Computed values

When Cu4Au4Ge (space group I4/mmm, #139) is calculated with HSE12s, the calculated band gap is 0.00 eV. We ran HSE06 on Al2STe2 (space group Imm2) and found that its calculated band gap is 3.29 eV. We ran GLLB-SC on Sc2GaF9 (space group P-3m1) (remark: doubtful) and found that its hole mass (harmonic mean over directions) is 3.557 m_e. We ran AM05 on In3As2Sb (space group P-3m1) (+1.2% uniaxial strain along [0001]) and found that its density of states within about 0.2 eV of the Fermi level is 0.481 states/eV per atom.